First-principles data

In2Al4PSb5 in P1, neutral In-on-Al antisite (site 4 of 4), 24-atom cell, from the pure elements / DFT-HSE06 (remark: doubtful: it includes the strain energy of another functional's geometry) / formation energy: 0.32 eV
Hf2TaSe3Te3 in P3m1, neutral point defect Te_i, 36-site supercell, all Δμ = 0 relative to the elemental phases / PET-OMat-S (machine-learned potential) (remark: doubtful: it includes the strain energy of another functional's geometry) / formation energy: 1.98 eV